First-principles data

crystal	symmetry	theory	formation energy [eV per atom]
Ba₃GeS₅	#62	revPBE	-1.6